Simulation summary

rVV10 run on Mg₂NiBr₆ (space group C2/m), 2D sheet, thickness 1 layer finished: EA = 5.42 eV
DFT-HSE06 run on In₂GaP₂As (space group P3̄m1), Se replacing As, 1-in-4 replacement finished: average DOS within approximately ±0.4 eV of the Fermi level = 0.332 states/eV per atom